| compound | theory | relative contribution of phonon coherences to the lattice thermal conductivity at 600 K (BTE, r2SCAN+U) [%] | mean fractional linewidth ⟨Γ/ω⟩ at T = 600 K from the r2SCAN+U phonon Boltzmann equation [%] |
|---|---|---|---|
| CaTi2O4-type MgCr2O4 | Boltzmann equation in r²SCAN+U | 13.38 | 4.75 |